HSE06 on r2SCAN geometries gives a Ga atom (bonded to 4 O; 3.26 Å from the defect) at an O vacancy holding one H (charge -1; as H on metal; the missing O was bonded to 3 In and 1 Zn; nearest metals In at 1.8 Å, In at 2.2 Å, Zn at 2.2 Å, In at 2.3 Å and Zn at 3.7 Å) in amorphous In-Ga-Zn-O (In:Ga:Zn = 2:1:2) (remark: such values missed their lab check; a learned potential made the glass; it may ionize in a larger cell; metals trap two of the electrons, and in HSE06 such forms are almost never as stable as charge +1) a quadrupole coupling C_Q of ⁷¹Ga of 13.5 MHz.

r2SCAN ΔSCF on HSE06 geometries gives a Si atom (bonded to 4 Si at 2.35 Å; 2.7 Å from the defect's centre; 7.1 Å into the Si from the Si/SiO2 interface at the channel's lower face) at interstitial H (charge -1; 7.4 Å into the Si from the Si/SiO2 interface at the channel's lower face) in a stack of ZrO2/SiO2 bilayer on (001) silicon (remark: atoms' shifts narrowly missed their lab check; one small model of the interface; the frozen core made Si's shifts 12% too large in test molecules) a core-level Si 2p binding-energy shift (relative to the mean line inside the Si without the defect) of -0.43 eV.

detailed balance with unit sticking on rev-vdW-DF2 gives adsorbed CO on θ-CuAl2(101) with mixed Al/Cu termination (remark: this method missed its lab check on binding energies) a log10 of the desorption rate constant in s⁻¹ (200 °C) of 9.4, a log10 of the desorption rate constant in s⁻¹ (300 °C) of 10.6 and a log10 of the desorption rate constant in s⁻¹ (400 °C) of 11.4.

DD-RSH-CAM gives Ca_Y in cubic Y2O3 (at the 8a Wyckoff position with 6 O nearest neighbours, average distance 2.28 Å) (remark: the host's gap may be too wide; set by a bond between the host's own atoms, which hardly bind the guest; this method missed its lab check) a transition level above valence band (+2/+1) of 0.98 eV and a transition level below conduction band (+2/+1) of 6.10 eV.

HSE06 gives I on S's site in galena (PbS) (space group Fm-3m) a distance from the I atom to its nearest neighbour, Pb (charge +1) of 3.21 Å and a displacement of the I atom from the lattice site (charge +1) of 0.01 Å.

r2SCAN on HSE06 geometries predicts that the Ca_Al-Ca_Al associate in wurtzite AlN (space group P6_3mc, #186) (charge 0, spin 1, about C1 symmetry, nucleus: Ca with 5 N at 2.16 to 2.70 Å, part of the defect, 2.27 Å from the atom with the most spin) (remark: the isotropic part lacks core polarization) has an isotropic ⁴³Ca hyperfine coupling a of -1.48 MHz and an axial ⁴³Ca hyperfine coupling b (A∥ = a + 2b) of -4.47 MHz.

r2SCAN+rVV10 predicts that antipolar orthorhombic ZrO2 (Pbca) with 6.25% of the cations replaced by Nb and 3.12% of the anions by N (zero external stress, random alloy modelled by one Zr30Nb2O62N2 SQS) (remark: not checked against measurements) has a shortest edge of the pseudocubic cell of 5.023 Å, a middle edge of the pseudocubic cell of 5.078 Å and a longest edge of the pseudocubic cell of 5.255 Å.

HSE06 gives the Zr_Ga-H_i associate in β-Ga2O3 (most stable geometry for each charge state) (remark: the pair may not be bound; not checked against measurements) a relaxation volume (charge +2, Fermi level at the valence band top) of 11.6 Å³, a relaxation volume (charge +2, Fermi level at the conduction band bottom) of 26.4 Å³, a slope of the formation energy with tensile biaxial strain in the (001) plane (charge +2, Fermi level at the valence band top) of -181 meV/% and a slope of the formation energy with tensile strain under uniaxial stress along [100] (charge +2, Fermi level at the valence band top) of -36 meV/%.

r²SCAN gives niobium interstitial in amorphous Ru72B28 (initial guess: largest voids, structure relaxed, mean across sites) (remark: a learned potential made the glass) a Bader charge of Nb (at rest) of 1.43 e, a Bader volume of Nb (at rest) of 12.1 Å³, a magnetic moment of Nb (at rest) of 0 μB and a distance from Nb to its nearest atom (at rest) of 2.46 Å.

r2SCAN+rVV10 gives cluster of 5 Zn atoms on Ag(111) (putative global minimum, unreacted with the surface) (remark: this method missed its lab check) a binding energy per atom against isolated adatoms (positive if bound) of 0.27 eV, an energy to detach one atom as an isolated adatom of 0.52 eV, an energy per atom relative to the bulk metal of 0.34 eV, a binding energy per atom against free atoms (positive if bound) of 1.35 eV and an energy to split into adsorbed clusters of 3 and 2 atoms of 0.61 eV.

HSE06 gives an N vacancy near the interface of Al2SiO5 on GaN(0001) (0.8 Å into the GaN from interface 2, the N face, (000-1), of GaN against Al2SiO5, at a site bonded to 3 Ga + 1 Si) (remark: one site in one model) a net spin moment (charge state +3) of 0.00 μB and a shortest distance across the vacancy, Ga-Ga (charge state +3) of 3.77 Å.

RPBE on rescaled r2SCAN geometries predicts that a freestanding NW (wire axis ∥ [010], D = 1.02 nm) of TiSi (space group Pnma, #62) (modeled as a periodic Ti10Si10 cell of 20 atoms) (remark: not checked against measurements) has an excess energy over the bulk crystal (0 K) of 0.791 eV/atom and an excess energy per nominal surface area (0 K) of 2.14 J/m².

LDA gives sphalerite-structure ZnS:Cd (33.3 at.% of cations) (zero external stress, random alloy modelled by one Zn32Cd16S48 SQS) (remark: not checked against measurements) an energy relative to the wurtzite phase of -6.6 meV per formula unit.

LAK on r2SCAN geometries predicts that an O atom (bonded to 2 In and 1 Zn at 1.99 to 2.09 Å) in amorphous In-Zn mixed oxide with a molar In-to-Zn ratio of 5:1 (defect-free, melt-quenched sample 3) (remark: such values missed their lab check; a learned potential made the glass) has a quadrupole coupling C_Q of ¹⁷O of 3.34 MHz.

r2SCAN+rVV10 on rescaled PBEsol geometries predicts that the Cu solute atom at the (111) surface of Co (space group Fm-3m, #225) (Cu dopant occupying a surface Co lattice site in the middle of the terrace, one dopant per 7.3 Å step length, non-reconstructed (332) vicinal slab, 11.3 Å terraces, close-packed B-step with a triangular microfacet) has a magnetic moment of Cu of 0.0 μB.

HSE06 gives the Mg_In-V_O associate in c-In2O3 (indium site having 6 oxygen neighbours, mean distance 2.19 Å, excess of spin-up over spin-down worth 1 μB at charge +2 and 0 μB at charge +1, charge +1 relaxed to a metastable form) (remark: the host also self-traps holes; such energies were too low in their lab check) a vertical photoionization energy (hole release from charge +2) of 1.59 eV.